Calculated properties

Formula  Space group  System  Method  Remark  Result
gaseous Cu(nacnac)(N2)  -  name: (N,N'-dimethyl-2,4-pentanediiminato)(dinitrogen)copper  ωB97X-D3(BJ)  -  zero-point energy 5.516 eV
platinum dialuminide (PtAl2)  Fm-3m, #225  carbon at an interstitial site, most stable site, C taken from CH4 with release of H2  RPBE on rescaled r2SCAN geometries  not checked against measurements; the lowest interstitial has a host atom off its site, which may take a high barrier to reach; in the undisturbed crystal it would dissolve less, bind to vacancies more strongly and perhaps move faster  solution energy (without zero-point energy) 3.73 eV; solution energy (with zero-point energy from r2SCAN) 3.16 eV
HfZrO4  Pc  W on Hf's site next to a vacancy of Hf, polar orthorhombic phase, Hf and Zr in alternate (001) planes, charge -3, spin 1/2, about C1 symmetry, nucleus: O with 1 W at 2.07 Å, 2 Zr at 2.16 to 2.35 Å and 1 Hf at 2.29 Å, 2.07 Å from the atom with the most spin  r2SCAN on HSE06 geometries  -  quadrupole coupling eQVzz/h of ¹⁷O -1.95 MHz; net spin on the atom (in its Voronoi cell) 0.040 electrons
a single Fe adatom on Co(0001)  -  unreacted with the surface  r2SCAN+rVV10  this method missed its lab check  binding energy against the free atom (positive if bound) 4.09 eV
amorphous In-Zn oxide (In:Zn = 1:5)  -  Zn atom (bonded to 4 O at 1.88 to 2.12 Å), defect-free, quenched sample 3  HSE06 on r2SCAN geometries  such values missed their lab check; a learned potential made the glass  quadrupole coupling C_Q of ⁶⁷Zn 39.7 MHz
SiI2OCH(CH2N(CH3)2)(CH3) adsorbed on Ni/Si-terminated NiSi(111) precovered with 10.4 O per nm²  -  1.54 nm² cell  optB88-vdW//rev-vdW-DF2  the same calculation in rev-vdW-DF2 missed its lab check on clean surfaces; the surface itself rearranges; the layer rearranges into a lower form than its reference; an adsorbed state may be short-lived; may include a further rebuilding of the surface  formation energy (against CH4(g), NH3(g), H2O(g), SiH4(g), HI(g) and H2(g)) 0.57 eV; change in adsorption energy from the clean surface (positive if weaker) 0.74 eV
added W atom in a-HfO2  -  charge +3, Fermi level at mid-gap, mean over cells' lowest sites  DD-PBE0 on r2SCAN geometries  not checked against measurements; a learned potential made the glass  solution energy (against a free W atom) -6.10 eV
an interstitial N2 molecule in amorphous In-Ga oxide (In:Ga = 1:5)  -  -  HISS  a learned potential made the glass; not checked against measurements; a lower hop is often missed; one hop doesn't show how mobile it is  standard deviation over sites beside voids of the lowest single-hop barrier (charge 0, N2 moves to another place) 0.78 eV
amorphous In-Zn mixed oxide with a molar In-to-Zn ratio of 2:1  -  O atom (bonded to 2 In and 2 Zn at 2.01 to 2.28 Å), defect-free, quenched sample 6  HSE06 on r2SCAN geometries  such values missed their lab check; a learned potential made the glass  quadrupole coupling C_Q of ¹⁷O 1.83 MHz
SiH2I2 adsorbed on H-terminated Si(110), with one H on each top Si atom  -  coverage 0.80 per nm², intact  r2SCAN+rVV10  -  shortest nonbonded distance from adsorbate I to surface H 3.42 Å; largest change in I-Si bond length on adsorption 0.003 Å; largest change in Si-H bond length on adsorption 0.002 Å
polar orthorhombic Pca21 phase of HfO2 with sulfur on 6.25% of the anion sites  -  stress-free, Hf32O60S4 cell, single domain, axis 1 the long one and 3 along the polarization as counted from fluorite  HSE06  not checked against measurements  elastic constant C44 63 GPa; elastic constant C55 88 GPa; elastic constant C66 125 GPa
(101) surface of α-cristobalite SiO2 bearing 2.4 trimethylsiloxy and 2.4 OH groups per square nanometer  -  C atom (in a molecule with no bond to the surface; bonded to N and 3 C; one of 2 alike) of intact adsorbed W(NtBu)2(NMe2)2, coverage 0.61 per nm²  r2SCAN ΔSCF on r2SCAN+rVV10 geometries  not checked against measurements; one of several forms of this termination  core-level C 1s binding-energy shift (relative to C bonded to N and 3 C in gaseous W(NtBu)2(NMe2)2) -0.58 eV; initial-state part of the C 1s shift (relative to C bonded to N and 3 C in gaseous W(NtBu)2(NMe2)2) -0.09 eV; final-state (screening) part of the C 1s shift (relative to C bonded to N and 3 C in gaseous W(NtBu)2(NMe2)2) -0.49 eV
freestanding (001)-oriented Hf0.5Zr0.5O2 thin film 6 cation layers thick, cut from the ferroelectric orthorhombic Pca2_1 phase  -  polar axis c, Hf and Zr in alternate planes, 1×2 cell, with 2 × (OH⁻ added on the positive face and H⁺ added on the negative face), doped with 1 Ba for Hf and 1 O vacancy per 53 Å² cell, dopants in the outermost cation layer at the polarization's positive face  r2SCAN on r2SCAN+rVV10 geometries  the same calculation in r2SCAN+rVV10 missed its lab check; includes a lasting rearrangement of the host; includes a rearrangement of a face with the dopants in the middle  segregation energy from the film's middle (negative if favorable) -2.276 eV per Ba
amorphous In-Ga-Zn oxide (In:Ga:Zn = 1:4:1)  -  O atom (bonded to 2 Ga and 1 Zn; 3.98 Å from the defect) at an O vacancy (charge 0; the missing O was bonded to 1 In and 2 Ga; nearest metals Ga at 1.3 Å, In at 1.9 Å, Ga at 2.0 Å, Zn at 3.3 Å and Ga at 3.4 Å)  r²SCAN  such values missed their lab check; a learned potential made the glass  quadrupole coupling C_Q of ¹⁷O 5.60 MHz; field-gradient asymmetry η 0.73
formation of Nb(N(CH3)2)(CH3O)4 and SiH3OCH3 from Nb(CH3O)5 and SiH3N(CH3)2 by gas-phase ligand exchange  -  -  PBE0-D3(BJ)//ωB97X-D3(BJ)  not checked against measurements  reaction enthalpy at 298 K 7.4 kJ/mol
TiSi2  Cmcm  dissolved Ge, rich limits set by the pure elements or spontaneous vacancies, ignoring other compounds  PBEsol on r2SCAN geometries  the same calculation in r2SCAN missed its lab check  equilibrium activation energy of diffusion by Si vacancies, from its most stable site (Ti-rich) 0.78 eV; equilibrium activation energy of diffusion by Si vacancies, from its most stable site (Si-rich) 1.79 eV
CHCHCCHCHC(ads) → CHCCHCHC(ads) + CH(ads) on Pt(111)  -  -  r2SCAN+rVV10//rev-vdW-DF2  not checked against measurements  reaction energy (each species adsorbed separately) -0.39 eV
bare RuAl(110) surface  -  Co atom (bonded to 4 C and Co, and to Ru and Al of the surface) of intact adsorbed dicobalt hexacarbonyl tert-butylacetylene, coverage 1.00 per nm²  PBEsol ΔSCF on r2SCAN+rVV10 geometries  not checked against measurements; partly dissociated, with a bond stretched by over 18%; at best metastable, as a reacted form is lower; less sure for a transition metal in a compound  core-level Co 2p3/2 binding-energy shift (relative to Co bonded to 5 C and Co in gaseous CCTBA, after adding the adsorbate-free surface's work function) -3.32 eV
N_O defect near the interface between amorphous Al2O3 and the amorphous InGaZnO4 beneath it  -  0.2 Å into the amorphous InGaZnO4 from interface 1  TASK  one site in one model; shallow levels aren't counted; includes a wider rearrangement of the stack; its depth differs with its charge  stable charge with the Fermi level at the VBM of amorphous InGaZnO4 5 e
beta-gallium(III) oxide  C2/m, #12  complex of magnesium on the gallium site and indium on the gallium site, charge +1, spin 1, on the Ga site with 6 O at a mean 2.00 Å and the Ga site with 6 O at a mean 2.00 Å, about C1 symmetry, nucleus: Ga with 6 O at 1.92 to 2.12 Å, 2.12 Å from the atom with the most spin  PBEsol on HSE06 geometries  the isotropic part lacks core polarization  isotropic ⁶⁹Ga hyperfine coupling a -20.8 MHz; axial ⁶⁹Ga hyperfine coupling b (A∥ = a + 2b) 0.20 MHz
hydroxylated α-Al2O3(0001) surface with 15.3 bridging OH groups per nm²  -  surface O atom (bonded to H and 2 Al, and to Al of the adsorbate; level with the adsorbate-free surface's top heavy atom; one of 2 alike) beside the adsorbed product of the step O-H* + AlMe2(OiPr) → O-AlMe(OiPr)* + CH4, coverage 0.73 per nm²  r2SCAN ΔSCF on r2SCAN+rVV10 geometries  its lab check passed, but had no case like this; the product may have lower forms  core-level O 1s binding energy (from the vacuum level of the adsorbate-free surface, calibrated to one measured line) 536.38 eV; core-level O 1s binding-energy shift (relative to the substrate's own line) 2.14 eV; initial-state part of the O 1s shift (relative to the substrate's own line) 1.49 eV; final-state (screening) part of the O 1s shift (relative to the substrate's own line) 0.65 eV
dissociation of adsorbed SiHF into adsorbed SiF and adsorbed H on the Si-terminated (021) surface of ZrSi2 (c < a < b setting)  -  -  harmonic transition-state theory on RPBE//rev-vdW-DF2  the barrier may be too low, as DFT didn't follow the whole path  log10 of the forward rate constant in s⁻¹ (200 °C) 11.2; log10 of the forward rate constant in s⁻¹ (300 °C) 11.4; log10 of the forward rate constant in s⁻¹ (400 °C) 11.6; log10 of the backward rate constant in s⁻¹ (300 °C, per site at unit coverages) 6.4
monoclinic zirconium dioxide  -  complex of hafnium on the zirconium site and carbon on the oxygen site, charge -1, spin 1/2, on the O site with 4 Zr at a mean 2.21 Å, about C1 symmetry, nucleus: Hf with 6 O at 2.08 to 2.25 Å and 1 C at 2.23 Å, part of the defect, 2.23 Å from the atom with the most spin  PBEsol on HSE06 geometries  this charge is never the stable one  net spin on the atom (in its Voronoi cell) 0.001 electrons
N2H4 adsorbed on Ir(211) precovered with 1.6 hfac per nm²  -  1.82 nm² cell, hfac: hexafluoroacetylacetonate  optB88-vdW//rev-vdW-DF2  the same calculation in rev-vdW-DF2 missed its lab check on clean surfaces  adsorption energy (negative if bound) -2.69 eV